Calculated properties

TaMo6(11-20) surface (space group R-3, No. 148), 5.9 Å thin film by PBEsol -> theoretical band gap 0.00 eV
Ag9Cu(101) surface (space group P4/m, No. 83), 13.5 Å thin film by PBEsol -> theoretical band gap 0.00 eV
HfCuZn (space group P-62m), (10-10) surface, 11.7 Å film by HSE12 (remark: doubtful: it includes the strain energy of another functional's geometry) -> surface energy per unit area 2.29 J/m²
CaPtSi(001) surface (space group P2_13, No. 198), 9.5 Å thin film by r2SCAN -> nearest-neighbor distance averaged over all atoms 2.544 angstrom, film thickness (nucleus to nucleus) 8.426 angstrom, minimum atomic pair distance r_min 2.272 angstrom
Ba4Pd3 (space group I-43d, No. 220), neutral native Ba interstitial, barium-rich, 28 atoms/cell by BEEF-vdW (remark: doubtful: it includes the strain energy of another functional's geometry) -> defect formation enthalpy ΔHf 2.56 eV
MoNiAs(10-10) surface (space group P-62m, No. 189), 10.3 Å thin film by r²SCAN+rVV10 -> DOS near EF (about ±0.2 eV) 0.705 states/eV per atom
rhombohedral Sb by HSE06 (remark: doubtful) -> DOS near EF (about ±0.4 eV) 0.107 states/eV per atom
perovskite SrIrO3 (space group Pnma), (001) surface, 11.0 Å film by MS1 -> CBM depth below vacuum 4.92 eV
Sc3RhNi2Si3 (space group Amm2, No. 38) by PBEsol -> DOS near EF (about ±0.4 eV) 0.517 states/eV per atom
Sc5Ni4Zn(110) surface (space group P4/mmm, No. 123), 8.9 Å thin film by EV93 -> DOS near EF (about ±0.2 eV) 0.775 states/eV per atom
VB3 (space group C2/m), (001) surface, 11.0 Å film by HSE06 -> work function 4.40 eV
Ba3Au2Ge4, (001) thin film, ~9 Å thick, indexed on the ordered crystal's axes, outermost Ba replaced by La by rev-vdW-DF2 -> DOS near EF (about ±0.2 eV) 0.815 states/eV per atom
PtCu2Al (space group F-43m), (110) surface, 6.3 Å film by SOGGA (remark: doubtful: it includes the strain energy of another functional's geometry) -> surface energy per unit area 1.78 J/m²
Sc2CdSnO6 (space group R3) by r2SCAN -> theoretical largest energy gap near the Fermi level 3.329 eV, theoretical gap between the highest occupied and lowest unoccupied levels 3.329 eV
K2PdS2 (space group Cmc21), (010) surface, 17.2 Å film by HISS+SOC -> theoretical lowest direct bandgap 2.186 eV
Ca2AgAu3Ge2S4Se4 (space group P2, No. 3) by PBEsol (remark: doubtful: it relaxed to a cell whose proportions differ from the given one's by over 8%) -> atomic volume 23.9 Å^3/atom